{"compound": "antimony tribromide", "space_group": "R3̄", "method": "PBEsol, on the structure from HSE06+D3", "electronic permittivity in PBEsol": 4.75}
{"compound": "In2TiF6", "space_group": "P63mc", "method": "G0W0 with spin-orbit coupling", "computed band gap [eV]": 5.19}